DFT results

According to transition-state theory on ωB97M-V//r²SCAN+rVV10, the reaction H2O → OH* + H* (dissociative adsorption) on bare InAs(110) (1.57 nm² cell) (remark: r2SCAN+rVV10 missed its lab check on barriers) has a log10 k (s⁻¹) for barrier crossing from the adsorbed state, 400 °C of 1.1.
At the DFT-r2SCAN level, an In atom (with a share of the trapped electrons; neighbours O at 2.06, 2.13, 2.25 and 2.27 Å; nearest metal Zn at 3.18 Å; 1.96 Å from the defect) at an O vacancy with one H 3.2 Å away (charge -1; as H on metal; the missing O was bonded to 1 In, 1 Ga and 1 Zn; the metals nearest to the vacant site are In at 1.7 Å, In at 2.0 Å, In at 2.3 Å, Zn at 2.3 Å and Zn at 3.7 Å) in amorphous In-Ga-Zn oxide (In:Ga:Zn = 5:1:6) (remark: not checked against measurements; a learned potential made the glass; the structure isn't a minimum in HSE06; metals trap two of the electrons, and in HSE06 such forms are almost never as stable as charge +1; without the cell's charged background, about 0.2 eV higher per unit of positive charge; with the core hole its sign may differ) shows an initial-state chemical shift of the In 1s binding energy from its mean in the defect-free film of 0.19 eV and an initial-state ΔBE(In 1s) vs. the same atom without the defect of 0.17 eV.
According to rev-vdW-DF2, the reaction Ru(CH3)Cp(CO)2* → Ru(CH2)Cp(CO)2* + H* on Ru(0001) precovered with 6.3 CH3 per nm² (1.59 nm² cell) (remark: this method missed its lab check on clean surfaces' barriers; the barrier may be too high, as the path starts above the reactants' lowest state; the layer rearranges into a higher form than its reference, and a lower one may exist; the search may have missed a lower arrangement of the layer; any barrier to entering the layer is left out) has a transition-state energy relative to the gas-phase reactant of -0.58 eV.
At the optB88-vdW//rev-vdW-DF2 level, Al(CH3)3 adsorbate on Rh(111) with a preadsorbed Me-amd density of 2.5 nm⁻² (1.57 nm² cell, Me-amd: N,N'-dimethylacetamidinate) (remark: the same calculation in rev-vdW-DF2 missed its lab check on clean surfaces; an adsorbed state may be short-lived; the clean surface's cell may differ in width) shows a coverage-induced change in adsorption energy from the clean surface (positive if weaker) of 0.60 eV.